DFT results

CHC(O)CO(ads) → CHC(C)O(ads) + O(ads) on the Ir(100) surface by harmonic transition-state theory on rev-vdW-DF2 (remark: this method missed its lab check on barriers) → log10(k1/s⁻¹), forward step, T = 200 °C 4.1, log10(k1/s⁻¹), forward step, T = 300 °C 5.6, log10(k1/s⁻¹), forward step, T = 400 °C 6.6, base-10 logarithm of the per-site reverse rate constant in s⁻¹ at 300 °C and unit coverages 5.4
the reaction CHCHCHCH* → CHCHCH* + CH* on Al-terminated Ni2Al3(10-11) by harmonic transition-state theory on optB88-vdW//rev-vdW-DF2 (remark: the same calculation in rev-vdW-DF2 missed its lab check on barriers) → log10(k1/s⁻¹), forward step, T = 200 °C 4.4, log10(k1/s⁻¹), forward step, T = 300 °C 6.0, log10(k1/s⁻¹), forward step, T = 400 °C 7.1, base-10 logarithm of the per-site reverse rate constant in s⁻¹ at 300 °C and unit coverages -7.0
elementary step HN(CH3)2* → N(CH3)2* + H* at the Co/Si-terminated (110) surface of CoSi2 by harmonic transition-state theory on rev-vdW-DF2 (remark: this method missed its lab check on barriers) → log10(k1/s⁻¹), forward step, T = 200 °C 3.9, log10(k1/s⁻¹), forward step, T = 300 °C 5.5, log10(k1/s⁻¹), forward step, T = 400 °C 6.7, base-10 logarithm of the per-site reverse rate constant in s⁻¹ at 300 °C and unit coverages 2.6, log10 of the reactive sticking coefficient at 300 °C -1.6
dissociation of adsorbed cyclo[CCH2CHCHCCHCHCH] into cyclo[CCHCHCHCCHCHCH]* and H* on Rh(100) by harmonic transition-state theory on RPBE//rev-vdW-DF2 → log10(k1/s⁻¹), forward step, T = 200 °C 8.0, log10(k1/s⁻¹), forward step, T = 300 °C 8.9, log10(k1/s⁻¹), forward step, T = 400 °C 9.5, base-10 logarithm of the per-site reverse rate constant in s⁻¹ at 300 °C and unit coverages 7.1
the reaction Ru(cyclo[CCHCHCHCH])(Cp)* → Ru(Cp)* + cyclo[CCHCHCHCH]* on Al/Ru-terminated RuAl(110) by harmonic transition-state theory on r2SCAN+rVV10//rev-vdW-DF2 (remark: the same calculation in rev-vdW-DF2 missed its lab check on barriers; an adsorbate's ring lies on the surface, and has nearly left its metal; the barrier may be too low, as DFT didn't follow the whole path; the slab's lower magnetic state isn't used) → log10(k1/s⁻¹), forward step, T = 200 °C 6.6, log10(k1/s⁻¹), forward step, T = 300 °C 7.8, log10(k1/s⁻¹), forward step, T = 400 °C 8.6
surface step Ti(CH3)Cl3* + H* → Ti(CH3)Cl2* + HCl* on the Si/Ti-terminated (131) surface of C54 TiSi2, indexed with a < b < c by harmonic transition-state theory on r2SCAN+rVV10//rev-vdW-DF2 (remark: the same calculation in rev-vdW-DF2 missed its lab check on barriers; the path's real top is probably higher; probably too high; only an estimate, as no saddle converged; a reactant or product has no intact minimum) → log10 k_fwd (s⁻¹ per site, unit coverages) at 200 °C -8.6, log10 k_fwd (s⁻¹ per site, unit coverages) at 300 °C -4.5, log10 k_fwd (s⁻¹ per site, unit coverages) at 400 °C -1.6
dissociation of adsorbed SiCl2N(CH3)2 into adsorbed N(CH3)2 and SiCl2 on Ni/Si-terminated NiSi(010) (lattice parameters b < a < c) by harmonic transition-state theory on optB88-vdW//rev-vdW-DF2 (remark: the same calculation in rev-vdW-DF2 missed its lab check on barriers) → log10(k1/s⁻¹), forward step, T = 200 °C 7.4, log10(k1/s⁻¹), forward step, T = 300 °C 8.3, log10(k1/s⁻¹), forward step, T = 400 °C 9.0, base-10 logarithm of the per-site reverse rate constant in s⁻¹ at 300 °C and unit coverages 5.3
reaction MoH2Cp2* → MoH2(Cp)* + (Cp)* on Si-terminated tetragonal MoSi2(112) precovered with 3.0 (Cp) per nm², 1.65 nm² surface supercell by harmonic transition-state theory on r2SCAN+rVV10//rev-vdW-DF2 (remark: the same calculation in rev-vdW-DF2 missed its lab check on clean surfaces' barriers; the saddle has no imaginary mode on a rigid slab; the search may have missed a lower arrangement of the layer; a lower path may have been missed; DFT didn't follow the whole path; may be too fast, as any rise to the separated fragments isn't counted) → log10(k1/s⁻¹), forward step, T = 200 °C -6.6, log10(k1/s⁻¹), forward step, T = 300 °C -3.0, log10(k1/s⁻¹), forward step, T = 400 °C -0.4, log10 γ (reaction probability per gas-phase collision with the surface, no blocking by the layer, 300 °C) -12.1
the reaction AlF* → Al* + F* on Al-terminated NiAl(100) by harmonic transition-state theory on rev-vdW-DF2 (remark: this method missed its lab check on barriers) → log10(k1/s⁻¹), forward step, T = 200 °C 6.3, log10(k1/s⁻¹), forward step, T = 300 °C 7.4, log10(k1/s⁻¹), forward step, T = 400 °C 8.1, base-10 logarithm of the per-site reverse rate constant in s⁻¹ at 300 °C and unit coverages 5.1, log10 of the reactive sticking coefficient at 300 °C 0.0
elementary step MoO2F2* → MoO2F* + F* on CH3-covered Mo(110) with 7.1 preadsorbed CH3 per nm², 1.12 nm² surface supercell by harmonic transition-state theory on RPBE//rev-vdW-DF2 (remark: the barrier may be too high, as the path starts above the reactants' lowest state; the saddle has no imaginary mode on a rigid slab; may be too fast, as any rise to the separated fragments isn't counted) → log10(k1/s⁻¹), forward step, T = 200 °C 1.9, log10(k1/s⁻¹), forward step, T = 300 °C 3.8, log10(k1/s⁻¹), forward step, T = 400 °C 5.2, log10 γ (reaction probability per gas-phase collision with the surface, no blocking by the layer, 300 °C) -8.2
SiH2I2(ads) → SiH2I(ads) + I(ads) on Si-terminated Mo3Si(110) at an I precoverage of 5.9 nm⁻², 1.35 nm² surface supercell by harmonic transition-state theory on rev-vdW-DF2 (remark: this method missed its lab check on clean surfaces' barriers; only an estimate, as no saddle converged) → log10(k1/s⁻¹), forward step, T = 200 °C -5.5, log10(k1/s⁻¹), forward step, T = 300 °C -2.4, log10(k1/s⁻¹), forward step, T = 400 °C -0.3, base-10 logarithm of the per-site reverse rate constant in s⁻¹ at 300 °C and unit coverages 8.9
cyclo[CH2CH2CH2CH2CH2]* → cyclo[CH2CH2CH2CH2CH]* + H* on the Sc/Si-terminated ScSi(010) surface (axes c < a < b) by harmonic transition-state theory on RPBE//rev-vdW-DF2 (remark: the reactant is unbound in this method, so this means little) → log10(k1/s⁻¹), forward step, T = 200 °C 1.2, log10(k1/s⁻¹), forward step, T = 300 °C 3.2, log10(k1/s⁻¹), forward step, T = 400 °C 4.7
CH2CHC(a) → CHCHC(a) + H(a) on the Si-terminated (110) face of Mo5Si3 by harmonic transition-state theory on r2SCAN+rVV10//rev-vdW-DF2 (remark: the same calculation in rev-vdW-DF2 missed its lab check on barriers) → log10(k1/s⁻¹), forward step, T = 200 °C -0.5, log10(k1/s⁻¹), forward step, T = 300 °C 1.9, log10(k1/s⁻¹), forward step, T = 400 °C 3.6, base-10 logarithm of the per-site reverse rate constant in s⁻¹ at 300 °C and unit coverages 2.3
reaction CH3* → CH2* + H* on Si-terminated PtSi(011) (axes b < a < c) precovered with 3.8 CH3 per nm², 1.58 nm² surface supercell by harmonic transition-state theory on optB88-vdW//rev-vdW-DF2 (remark: the same calculation in rev-vdW-DF2 missed its lab check on clean surfaces' barriers) → log10(k1/s⁻¹), forward step, T = 200 °C -6.6, log10(k1/s⁻¹), forward step, T = 300 °C -3.3, log10(k1/s⁻¹), forward step, T = 400 °C -1.0, base-10 logarithm of the per-site reverse rate constant in s⁻¹ at 300 °C and unit coverages 3.6
Al–Cl bond cleavage in adsorbed AlCpCl2 to AlCpCl* + Cl* on CoAl(110) with mixed Al/Co termination by harmonic transition-state theory on r2SCAN+rVV10//rev-vdW-DF2 (remark: the same calculation in rev-vdW-DF2 missed its lab check on barriers; an adsorbate's ring lies on the surface, and has nearly left its metal; the slab's lower magnetic state isn't used) → log10(k1/s⁻¹), forward step, T = 200 °C 11.9, log10(k1/s⁻¹), forward step, T = 300 °C 12.0, log10(k1/s⁻¹), forward step, T = 400 °C 12.1, base-10 logarithm of the per-site reverse rate constant in s⁻¹ at 300 °C and unit coverages 10.1
Al(CH3CH(CH2)CH3)Cl2* -> AlCl2* + CH3CH(CH2)CH3* on D023-ZrAl3(110), Al terminated by harmonic transition-state theory on RPBE//rev-vdW-DF2 → log10(k1/s⁻¹), forward step, T = 200 °C 7.5, log10(k1/s⁻¹), forward step, T = 300 °C 8.4, log10(k1/s⁻¹), forward step, T = 400 °C 9.0, base-10 logarithm of the per-site reverse rate constant in s⁻¹ at 300 °C and unit coverages 8.5, log10 of the reactive sticking coefficient at 300 °C -1.9